Computed values

compound; symmetry; case; functional; remark; result
ordered Hf0.5Zr0.5O2; Pc; Au_Hf center, polar orthorhombic phase, Hf and Zr in alternate (001) planes, charge 0, spin 1/2, about C1 symmetry, nucleus: O with 1 Au at 2.05 Å, 1 Hf at 2.19 Å and 2 Zr at 2.20 to 2.32 Å, 2.56 Å from the atom with the most spin; PBEsol on HSE06 geometries; -; "isotropic hyperfine parameter a for ¹⁷O -10.8 MHz; anisotropic ¹⁷O hyperfine coupling constant b (A∥ = a + 2b) -5.39 MHz; e²qQ/h for ¹⁷O -6.00 MHz; spin-up minus spin-down electron count in the atom's Voronoi cell 0.030 electrons"
bixbyite In2O3; Ia-3; C on O's site next to F on O's site, charge +1, C1 symmetry, local vibrational mode: the highest of 3, mainly a stretch of In-C; r2SCAN; its lab check passed, but had no case like this; "harmonic frequency 715 1/cm; harmonic vibrational wavenumber after ¹²C → ¹³C isotopic substitution of the defect's C 695 1/cm; ω_harm (¹⁶O→¹⁸O, one O at 1.58 Å from defect C) 709 1/cm"
α-cristobalite SiO2(101) with 4.9 single silanols per nm²; -; "surface O atom (bonded to 2 Si, and to Mg of the adsorbate; 1.7 Å below the adsorbate-free surface's top heavy atom) beside the adsorbed product of the step O-Mg(C5H5)* + O3 → O-Mg(C5H5O3)* (earlier: MgCp2 binds at O-H and loses Cp as CpH), coverage 0.61 per nm²"; PBEsol ΔSCF on r²SCAN+rVV10 geometries; "its lab check passed, but had no case like this; the product may have lower forms"; "O 1s binding energy (referenced to the vacuum level of the adsorbate-free surface, calibrated to one measured line) 538.51 eV; EB(O 1s) − EB(substrate O 1s) 0.57 eV"
otherwise clean Si(001)-2×1; -; band of the Si-Cl stretch of Cl bonded to Si (one mode per cell) at the reacting site before the step Cl* + H* → HCl(g) (at the two atoms of one dimer (Si-Cl and C-H)), 2.4 nm² cell; r²SCAN+rVV10; -; "⟨d⟩ of the stretching bonds 2.072 Å; Cartesian force constant of the bonded pair projected onto the bond axis 13.5 eV/Å²; contribution of the assigned motion to the band 72 %"
amorphous In-Ga-Zn-O (In:Ga:Zn = 1:4:1); -; "O atom (neighbours Ga at 1.87 Å (which has 4 O), Zn at 1.93 Å (4 O), In at 2.23 Å (6 O); 1.43 Å from the defect) at an O vacancy (charge +2; the missing O was bonded to 2 Ga and 1 Zn; nearest metals Zn at 2.0 Å, Ga at 2.3 Å, Ga at 2.6 Å, In at 3.0 Å and Ga at 3.7 Å)"; LAK on r²SCAN geometries; "such values missed their lab check; a learned potential made the glass; includes a lasting rearrangement of the glass"; "¹⁷O quadrupole coupling constant (C_Q) 4.98 MHz; asymmetry parameter of the nuclear quadrupole interaction 0.78"
dissociation of adsorbed HCOOH into HCOO* and H* on Ru(10-15) bearing 1.2 2,3-dimethyl-1,3-butadiene per nm²; -; 1.69 nm² cell, dmbd: 2,3-dimethylbutadiene; harmonic transition-state theory on optB88-vdW//rev-vdW-DF2; "the same calculation in rev-vdW-DF2 missed its lab check on clean surfaces' barriers; any barrier to entering the layer is left out"; log₁₀ of the reaction probability per gas-surface collision at 300 °C, without blocking by the layer 0.0
HF2⁻-mediated Si–N bond breaking in the Si(OH)3-NH2 cluster model of silicon nitride in water; -; associative attack at 1 molar etchant, with 4 more water molecules included explicitly; ωB97M-V/SMD//B3LYP-D4; "this method missed its lab check; the change with temperature is unreliable; ωB97M-V's Si-N barriers are far below those from measured etch rates"; "activation free energy at 80 °C (largest rise from the reactants or any earlier minimum) 34.8 kJ mol⁻¹; log10 of the per-bond transition state theory rate in s⁻¹ at 80 °C in 1 M etchant 7.7"
α-GaN; -; Ru_Ga center, charge 0, spin 1/2, about Cs symmetry, nucleus: Ga with 4 N at 1.91 to 1.95 Å, 3.25 Å from the atom with the most spin, mean of 2 alike; DD-PBE0 on HSE06 geometries; -; "⁶⁹Ga nuclear quadrupole coupling eQV_zz/h -4.96 MHz; spin-up minus spin-down electron count in the atom's Voronoi cell 0.014 electrons"
unsupported 6-cation-layer slab model of the rutile (P42/mnm) TiO2 (110) surface; -; 2×1 surface cell, unpassivated surfaces, 1 La_Ti and 1 F_O co-doping per 38 Å² supercell, dopants in the first (outermost) cation layer; PBEsol on r²SCAN+rVV10 geometries; not checked against measurements; "solution energy (taking up hexagonal La2O3 and HF and giving off rutile TiO2 and H2O) -0.476 eV per La; doping-induced shift of the dopant-side vacuum level relative to the far-side vacuum level -2.54 eV"
amorphous Ga-Zn-O with Ga:Zn = 2:1; -; Zn atom (bonded to 4 O at 1.89 to 2.03 Å), non-defective cell, melt-quench realization 5; LAK on r²SCAN geometries; "such values missed their lab check; a learned potential made the glass"; ⁶⁷Zn NMR quadrupolar coupling parameter C_Q -22.9 MHz
amorphous Ga2O3 (a-Ga2O3); -; "Ga atom (bonded to 5 O; to 4 O without the defect; 3.44 Å from the defect) at interstitial H (charge -1; as H on metal; nearest metals Ga at 1.5 Å, Ga at 2.5 Å, Ga at 2.8 Å, Ga at 3.0 Å and Ga at 3.2 Å)"; LAK on r²SCAN geometries; "such values missed their lab check; a learned potential made the glass; usually not the lowest form at this charge; includes a lasting rearrangement of the glass"; ⁷¹Ga quadrupole coupling C_Q (eQV_zz/h) 17.5 MHz
TiBr4 on Al-terminated Al3Ti(110) with a preadsorbed C2H5 density of 5.7 × 10¹⁴ cm⁻²; -; slab cell with a surface area of 1.4 nm²; optB88-vdW//rev-vdW-DF2; "the same calculation in rev-vdW-DF2 missed its lab check on clean surfaces; the program warned about an electronic state; it binds differently on the clean surface"; adsorption energy penalty vs. the clean surface (positive = weaker binding) 1.76 eV
rhodium (100) surface, bare before adsorption, with 3.5 × 10¹⁴ S atoms/cm² adsorbed; -; reaction 1/2 S2(g) → S(surface), 1.15 nm² slab cell; rev-vdW-DF2//r²SCAN+rVV10; r2SCAN+rVV10 missed its lab check; "mean energy of reaction for building up this coverage from zero -3.68 eV; average ΔE of reaction over the coverage range from 0.9 per nm² to the present coverage -3.68 eV"
InAlP2; P-4m2; Ta on In's site, with the pure elements as reservoirs; HSE06; "a hybrid suits this metal reservoir poorly; not checked against measurements"; "formation energy with the Fermi level at midgap 1.60 eV; defect charge state q (EF at midgap) 1 e; formation energy at the VBM for charge state +2 0.04 eV; formation energy at the VBM for charge state +1 0.47 eV; formation energy at the VBM for charge state 0 1.64 eV; formation energy at the VBM for charge state -1 3.91 eV"
splitting of adsorbed H2 into 2 adsorbed hydrogen atoms on the molybdenum (321) surface bearing 2.4 acetylacetonate groups per square nanometer; -; 1.67 nm² cell, acac: acetylacetonate; RPBE//rev-vdW-DF2; it may split as it lands; energy barrier for the surface reaction from the adsorbed initial state 0.07 eV
IrCl3(a) → IrCl2(a) + Cl(a) on the Ir(111) surface with a preadsorbed silicon density of 7.8 atoms/nm²; -; slab cell with a surface area of 1.03 nm²; optB88-vdW//rev-vdW-DF2; "the same calculation in rev-vdW-DF2 missed its lab check on clean surfaces' barriers; the surface itself rearranges; a pose with a barely broken bond is lower; an adsorbed state may be short-lived; it may split as it lands"; energy barrier for the surface reaction from the adsorbed initial state 0.12 eV
β-SiC; -; C_Si-Al_Si pair, energetically preferred configuration in each charge state; DD-r²SCAN; not checked against measurements; "(1-/0) CTL above the VBM 0.63 eV; pressure coefficient of the energy separation from the VBM up to the (0/-1) level 0 meV/GPa; shift per unit pressure of the (0/-1) trap depth measured from the conduction band edge, EC − ET -2 meV/GPa"
the gas-phase abstraction Hf(N(CH3)2)3Cp + CH3 → Hf(CH3NCH2)(N(CH3)2)2Cp + CH4; -; -; PBE0-D3(BJ)//ωB97X-D3(BJ); the same calculation in ωB97M-V missed its lab check on activation energies; Δ‡H at 298 K (doublet PES, referenced to separated reactants) 12.7 kJ mol⁻¹
otherwise clean AlAs(110); -; "reaction Ga(CH3)2* → GaCH3* + CH3* (decomposition of an adsorbed fragment; the group's CH3 moves to a surface Al atom that is three or more bonds from its site, and its Ga atom bonds to a surface As atom that is two bonds from its site) at two bonded surface atoms (Al-CH3 and As-Ga(CH3)2), 1.36 nm² cell"; r²SCAN+rVV10; -; "R(C-Al) in the transition-state geometry, new bond 2.01 Å; R(Ga-As) in the transition-state geometry, new bond 3.87 Å; d(Ga–C) at the TS (bond cleaved) 2.91 Å; lower bound on the TS imaginary frequency 58 1/cm"
baddeleyite (ZrO2); -; Si_Zr-Nb_Zr pair, energetically preferred configuration in each charge state; HSE06; not checked against measurements; relaxation volume ΔV_rel of the 0 charge state -1.8 Å³
Lu-substituted m-phase HfO2 (P21/c) with a Lu cation fraction of 6.25% and a compensating O-vacancy fraction of 1.56%; -; +2% biaxial strain relative to the polar phase's (111) plane, lowest-energy orientation for this phase, one Hf30Lu2O63 SQS cell; HSE06 on r²SCAN+rVV10 geometries; not checked against measurements; calculated energy band gap (counting any defect levels) 5.16 eV
ZrC; Fm-3m; vacancy-mediated Pd diffusion, substitutional on the C site, paired with V_C; PBEsol on r²SCAN geometries; "not checked against measurements; activation energies built on it missed their lab check"; "3D migration barrier 3.05 eV; highest saddle-point energy for solute jumps, relative to the most stable solute–vacancy pair 1.61 eV"
diamond-cubic Ge; Fd-3m; In_Ge-Bi_Ge pair, at the measured lattice, charge 0, atom: Ge with 3 Ge at 2.42 to 2.43 Å and 1 In at 2.53 Å, 2.5 Å from the defect; r2SCAN; -; "Ge Bader charge q (ground state) -0.13 e; Ge Bader charge variation ΔQ with respect to the perfect lattice -0.13 e"
O vacancy near the interface of the (001) face of monoclinic HfO2 on amorphous SiO2; -; 0.8 Å into the monoclinic HfO2 from interface 2, total charge 0, reaction: among the atoms of the O vacancy + H2, a step that forms Hf-H; r²SCAN+rVV10; "one path at one site in one model; the start was held apart, and is no minimum; not checked against measurements"; energy change from the isolated neutral site and gaseous H2 to the initial state -0.54 eV
bare tetragonal SrTiO3(001), SrO-ended; -; ordered monolayer of the carboxylic acid C7H6O2 (R-COOH → RCOO* + H*, R = phenyl, H* on a surface anion), molecules packed at 3.3 per nm², 1 to a cell; rev-vdW-DF2; "this kind of calculation missed its lab check; such changes were mostly too negative"; vacuum level shift ΔE_vac on coating, excluding band bending 1.32 eV
an extra Ta atom in amorphous W39Si23N38; -; relaxed from the largest voids, mean over sites; RPBE on r²SCAN geometries; "the same calculation in r2SCAN missed its lab check; a learned potential made the glass; the glass settled further at some sites; other atoms move most in some hops; single hops understate the barrier to diffusion"; "smallest single-jump activation barrier 1.67 eV; solution energy at the saddle point of the lowest-barrier hop, relative to bulk Ta 1.34 eV"
GeTe; R3m; polar rhombohedral structure, in uniaxial strain normal to (11-20), lateral lattice held; RPBE; past the first instability in r2SCAN; "tensile Cauchy stress σ at a strain of 24% 7.09 GPa; tensile Cauchy stress σ at a strain of 27% 6.97 GPa; tensile Cauchy stress σ at a strain of 30% 6.58 GPa"
RuSi; Pm-3m; Al migration by the vacancy mechanism, on Ru's site, paired with a vacancy of Ru; PBEsol on r²SCAN geometries; "not checked against measurements; may not be converged with the cell's size"; vacancy–solute binding energy, positive for attraction 0.23 eV
Ru35Ta65 (amorphous); -; quenched from the melt, no thermal motion; LDA + Kubo-Greenwood on PBEsol geometries; "the same calculation in r2SCAN missed its lab check on glasses; a learned potential made the glass"; residual resistivity 126 micro-ohm cm
bare W(110); -; "band of the W-O stretch of O bonded to Mo and three W (mixed with the Mo-O stretch of O bonded to Mo and three W; the highest in wavenumber of 3 such; one mode per cell) at the reacting site after the step MoO2Cl* → MoO2* + Cl* (earlier: MoO2Cl2 dissociates at its bond to Cl), 1.1 nm² cell"; rev-vdW-DF2; "such values missed their lab check in r2SCAN+rVV10; other bonds also changed, which the equation doesn't show; the product may have lower forms"; harmonic vibrational frequency 506 1/cm
amorphous Ga-Zn-O with Ga:Zn = 1:2; -; "O atom (neighbours Zn at 1.91 Å (which has 4 O), Zn at 1.96 Å (3 O), Zn at 2.00 Å (4 O), Zn at 2.14 Å (4 O); 2.91 Å from the defect) at an O vacancy (charge +2; the missing O was bonded to 3 Zn; nearest metals Zn at 1.8 Å, Zn at 1.9 Å, Ga at 3.0 Å, Ga at 3.1 Å and Ga at 3.2 Å)"; LAK on r²SCAN geometries; "such values missed their lab check; a learned potential made the glass; includes a lasting rearrangement of the glass"; "¹⁷O quadrupole coupling constant (C_Q) -3.23 MHz; asymmetry parameter of the nuclear quadrupole interaction 0.76"
initially pristine α-Al2O3(1-102) after substitution of 2 Cl for each of 6.6 O atoms per nm²; -; reaction O(surface) + 2 HCl(g) → 2 Cl(surface) + H2O(g), 1.22 nm² slab cell; RPBE//r²SCAN+rVV10; "not checked against measurements; a rebuilt layer, which a real surface needn't reach"; "mean energy of reaction for building up this coverage from zero -0.23 eV; average ΔE of reaction over the coverage range from 4.1 per nm² to the present coverage 0.70 eV"